DFT results

* Zr4WC5 (R-3m, rhombohedral), neutral Zr vacancy (site 2 of 2), 30-atom supercell: PBEsol density of states within about 0.4 eV of the Fermi level 0.394 states/eV per atom
* bcc V, Ta on a lattice site, substitution level 1/32: PBEsol density of states within about 0.4 eV of the Fermi level 1.614 states/eV per atom
* Ta3WMo2 (Amm2), neutral W-on-Ta antisite (next to 4 Mo, 6 Ta and 4 W), 24-atom cell: r2SCAN density of states within about 0.4 eV of the Fermi level 0.620 states/eV per atom
* WTiO4 (P-421m), neutral Ti-on-W antisite, 24-atom cell: LAK density of states within about 0.4 eV of the Fermi level 0.393 states/eV per atom
* Al4Zr2C5 (R-3m, rhombohedral), Sn-for-Al substitution (site 2 of 2), Sn doping level: 8.33%: LDA density of states within about 0.4 eV of the Fermi level 0.143 states/eV per atom
* θ-Al2Cu (I4/mcm), neutral Al vacancy, 24-atom cell: r2SCAN density of states within about 0.4 eV of the Fermi level 0.348 states/eV per atom
* ThSc3 (Pm-3m, cubic): r2SCAN+rVV10 (remark: doubtful) density of states within about 0.4 eV of the Fermi level 1.375 states/eV per atom, energy of mixing from Th and Sc in the Fm-3m structure -20.74 meV/atom
* W2CTa (R-3m, rhombohedral), In-for-Ta substitution, substitution level 1/7: PBEsol density of states within about 0.4 eV of the Fermi level 0.508 states/eV per atom
* SbTe2 (P-3m1, trigonal): PBEsol density of states within about 0.4 eV of the Fermi level 0.577 states/eV per atom
* Co3Pt5GeSi7 (Pm, monoclinic): PBEsol density of states within about 0.4 eV of the Fermi level 0.253 states/eV per atom
* HfTa2C3 (P-3m1, trigonal), neutral Ta vacancy, 24-atom supercell: WC density of states within about 0.4 eV of the Fermi level 0.258 states/eV per atom
* WMoN2 (P3m1), neutral N vacancy (next to 3 Mo and 1 W), 36-atom cell: PBEsol density of states within about 0.4 eV of the Fermi level 0.665 states/eV per atom
* TiTaNbC3 (P3m1, trigonal): r2SCAN density of states within about 0.4 eV of the Fermi level 0.305 states/eV per atom
* WNbSi4 (C2/m, monoclinic), neutral W-on-Nb antisite defect, 36-atom supercell: PBE density of states within about 0.4 eV of the Fermi level 0.262 states/eV per atom
* WMo2ReS8 (Imm2): GFN1-xTB (tight binding) (remark: doubtful: it relaxed to a cell whose proportions differ from the given one's by over 8%) density of states within about 0.4 eV of the Fermi level 0.241 states/eV per atom
* Pt3S2Se4 (P3m1, trigonal), P-for-S substitution (site 2 of 2), substitution level 1/8: PBE+D3(BJ) (remark: doubtful: the average over energy may be far from the value at the Fermi level itself, and can even change the other way) density of states within about 0.4 eV of the Fermi level 0.219 states/eV per atom